1. Al<sub>4</sub>Mn<sub>4</sub>Si<sub>3</sub>Ge in I4mm: DFT-HSE06 (remark: doubtful) energy relative to the composition-weighted average of MnAlGe and MnAlSi in their P4/nmm forms 3.138 meV per atom